{"compound": "interstitial H in amorphous In-Ti oxide (In:Ti = 5:1)", "system": "155-atom sample no. 3", "method": "HSE06 (relaxed in HSE06)", "remark": "a learned potential made the glass; not checked against measurements; the RPA puts such levels lower in energy", "level depth EC − ε(+1/-1) with each charge at its own most stable site (charge -1 limited to the hydride form) [eV]": -0.89, "Ec − E(+1/-1), lowest-energy site for each charge state [eV]": -0.47}
{"compound": "Al(C2H5)2* + RuCl4* -> Al(C2H5)2Cl* + RuCl3* on Al/Ru-terminated RuAl (110)", "method": "rev-vdW-DF2", "ruthenium-chlorine distance in the activated complex (bond being broken) [angstrom]": 2.73, "Al···Cl distance in the TS geometry (bond making) [angstrom]": 2.56, "abs(ν_imag) at the TS, rigid slab [1/cm]": 111, "net adsorbate charge at the transition state from Bader analysis [e]": -1.32, "ZPE correction to Ea,fwd [eV]": -0.06}